Calculated properties

Crystal	Space group	Method	Clamped-ion dielectric permittivity ε(∞)	Index of refraction (n)	n_max − n_min	Below-bandgap Fresnel reflectance	Electronic polarizability volume [Å³ per formula unit]
PtNa2Se2	Cmc21	HSE06	6.15	2.48	0.852	0.181	17.0